DFT (PBEsol) run on MgBePo2 in P-4m2 finished: modulus of rigidity (Hill average) = 15.98 GPa, Young's modulus (Voigt–Reuss–Hill average) = 42.27 GPa, Poisson's ratio νH in the Hill approximation = 0.323, longitudinal sound speed in the polycrystalline material = 3.136 km s⁻¹, transverse sound velocity vt of the polycrystalline aggregate = 1.605 km s⁻¹, Debye temperature derived from elastic moduli = 171.9 K
MACE-MPA-0 (machine-learned potential) run on Cs5CuBi2 in R-3m finished: modulus of rigidity (Hill average) = 4.96 GPa, Young's modulus (Voigt–Reuss–Hill average) = 13.19 GPa, C11 = 21.79 GPa, C12 = 8.77 GPa, C13 = 5.69 GPa, C33 = 32.79 GPa
PET-OMAD-S (machine-learned potential) run on ZnCd5S5Se in P2 finished: modulus of rigidity (Hill average) = 18.40 GPa, Young's modulus (Voigt–Reuss–Hill average) = 50.14 GPa, highest Γ-point phonon frequency of the simulation cell = 293.8 1/cm, mixing energy relative to Zn6S5Se and Cd6S5Se in the C222 structure = 4.261 meV atom⁻¹, Poisson's ratio νH in the Hill approximation = 0.362, longitudinal sound speed in the polycrystalline material = 4.151 km s⁻¹
DFT (PBEsol) run on Rb2MgZn2Se4 in C2/m finished: modulus of rigidity (Hill average) = 17.41 GPa, Young's modulus (Voigt–Reuss–Hill average) = 43.87 GPa, Poisson's ratio νH in the Hill approximation = 0.260, longitudinal sound speed in the polycrystalline material = 3.413 km s⁻¹, transverse sound velocity vt of the polycrystalline aggregate = 1.944 km s⁻¹
EAM (force field) run on Co2Ni3Cu2 in Cm finished: modulus of rigidity (Hill average) = 73.13 GPa, Young's modulus (Voigt–Reuss–Hill average) = 190.7 GPa, highest Γ-point phonon frequency of the simulation cell = 288.6 1/cm, mixing energy relative to Co5Cu2 and Ni5Cu2 in the C2/m structure = 0.405 meV atom⁻¹, Poisson's ratio νH in the Hill approximation = 0.304, longitudinal sound speed in the polycrystalline material = 5.397 km s⁻¹
PET-OMat-S (machine-learned potential) run on WMnNi2 in I4/mmm finished: modulus of rigidity (Hill average) = 103.4 GPa, Young's modulus (Voigt–Reuss–Hill average) = 262.9 GPa, C11 = 253.5 GPa, C12 = 163.6 GPa, C13 = 141.5 GPa, C33 = 331.0 GPa
SevenNet-0+D3(BJ) (machine-learned potential) run on Mg2ZrTiO6 in R3 finished: modulus of rigidity (Hill average) = 75.81 GPa, Young's modulus (Voigt–Reuss–Hill average) = 197.2 GPa, highest Γ-point phonon frequency of the simulation cell = 732.9 1/cm, mixing energy relative to MgTiO3 and MgZrO3 in the R3c structure = 13.34 meV atom⁻¹, Poisson's ratio νH in the Hill approximation = 0.301, longitudinal sound speed in the polycrystalline material = 7.873 km s⁻¹
GFN1-xTB (tight binding) run on GeSi13 in Cm finished: modulus of rigidity (Hill average) = 45.87 GPa, Young's modulus (Voigt–Reuss–Hill average) = 116.3 GPa, Poisson's ratio νH in the Hill approximation = 0.268, empirical Vickers hardness estimate = 6.926 GPa
DFT (PBEsol) run on Sr2Sn3O8 in C2/m finished: modulus of rigidity (Hill average) = 44.17 GPa, Young's modulus (Voigt–Reuss–Hill average) = 116.8 GPa, Poisson's ratio νH in the Hill approximation = 0.322, longitudinal sound speed in the polycrystalline material = 5.451 km s⁻¹, transverse sound velocity vt of the polycrystalline aggregate = 2.793 km s⁻¹
SevenNet-0 (machine-learned potential) run on Fe3CoSn4 in Im-3m (remark: not the ground state) finished: modulus of rigidity (Hill average) = 21.94 GPa, Young's modulus (Voigt–Reuss–Hill average) = 62.83 GPa, highest Γ-point phonon frequency of the simulation cell = 200.6 1/cm, Poisson's ratio νH in the Hill approximation = 0.432, longitudinal sound speed in the polycrystalline material = 4.386 km s⁻¹, transverse sound velocity vt of the polycrystalline aggregate = 1.521 km s⁻¹
PET-MAD-S 1.6+D3(BJ) (machine-learned potential) run on In7GaTe4Se4 in Pm finished: modulus of rigidity (Hill average) = 14.57 GPa, Young's modulus (Voigt–Reuss–Hill average) = 36.95 GPa, Poisson's ratio νH in the Hill approximation = 0.268
DFT (r2SCAN) run on Y3TaO7 in C2221 finished: modulus of rigidity (Hill average) = 86.84 GPa, Young's modulus (Voigt–Reuss–Hill average) = 217.8 GPa, Poisson's ratio νH in the Hill approximation = 0.254, longitudinal sound speed in the polycrystalline material = 6.441 km s⁻¹, transverse sound velocity vt of the polycrystalline aggregate = 3.700 km s⁻¹, Debye temperature derived from elastic moduli = 516.2 K
PET-OMAD-S (machine-learned potential) run on K6ZnCdH10 in I-42m finished: modulus of rigidity (Hill average) = 12.11 GPa, Young's modulus (Voigt–Reuss–Hill average) = 29.14 GPa, highest Γ-point phonon frequency of the simulation cell = 1493 1/cm, Poisson's ratio νH in the Hill approximation = 0.203, longitudinal sound speed in the polycrystalline material = 3.824 km s⁻¹, transverse sound velocity vt of the polycrystalline aggregate = 2.335 km s⁻¹
MACE-MPA-0 (machine-learned potential) run on La3GaO in P4/mmm (remark: doubtful: it relaxed to a cell whose proportions differ from the given one's by over 8%) finished: modulus of rigidity (Hill average) = 21.79 GPa, Young's modulus (Voigt–Reuss–Hill average) = 58.24 GPa, C11 = 84.20 GPa, C12 = 40.44 GPa, C13 = 52.84 GPa, C33 = 72.69 GPa
Stillinger-Weber (force field) run on Hg2ZnCd3S2Se4 in P1 finished: modulus of rigidity (Hill average) = 28.86 GPa, Young's modulus (Voigt–Reuss–Hill average) = 74.38 GPa, highest Γ-point phonon frequency of the simulation cell = 400.4 1/cm, mixing energy relative to HgZn2SSe2 and HgCd2SSe2 in the Cm structure = 4.739 meV atom⁻¹, Poisson's ratio νH in the Hill approximation = 0.289, longitudinal sound speed in the polycrystalline material = 3.924 km s⁻¹
MACE-MPA-0 (machine-learned potential) run on normal spinel Mg2SnO4 in Fd-3m finished: modulus of rigidity (Hill average) = 67.78 GPa, Young's modulus (Voigt–Reuss–Hill average) = 176.4 GPa, C11 = 204.3 GPa, C12 = 119.6 GPa, C44 = 92.94 GPa, Poisson's ratio νH in the Hill approximation = 0.301